First-principles data

When a (0001) slab of O2SeSm2 (space group P-3m1) (terminated by O over Sm, from the bulk band edges) is calculated with HSE06 (remark: 4f levels left out), the electron affinity is 1.9 eV.

We ran r2SCAN on the (01-1) surface of In2O(PO4) (space group P-1) (ending in O over O and In, from the bulk band edges) and found that its electron affinity is 4.7 eV.

We ran r²SCAN+rVV10 on a (010) slab of CdMgTe2 (space group Amm2) (terminated by half a plane of CdTe over MgTe, from the bulk band edges) and found that its electron affinity is 3.3 eV.

When the (10-1) surface of TmP5 (space group P21/m) (ending in 2 P over TmP2, from the bulk band edges) is calculated with r2SCAN (remark: 4f levels left out), the electron affinity is 5.3 eV.

We ran HSE06 on a (001) slab of Ca2FeO6Sb (space group P2_1/c) (terminated by Ca2O2 over 2 O, from the bulk band edges) and found that its electron affinity is 1.5 eV.

When a (110) slab of AlGa3P4 (space group P-43m) (terminated by GaAlP2 over Ga2P2, from the bulk band edges) is calculated with r2SCAN, the electron affinity is 3.7 eV.

We ran HSE06 on the (210) surface of Sr6ZrO8 (space group Fm-3m) (ending in ZrO2 (out of Sr2ZrO2) over O, from the bulk band edges) and found that its electron affinity is 0.4 eV.

We ran HSE06 on the (112) surface of Sr3Cu2O5 (space group Immm) (ending in SrO over SrO, from the bulk band edges) and found that its electron affinity is 1.4 eV.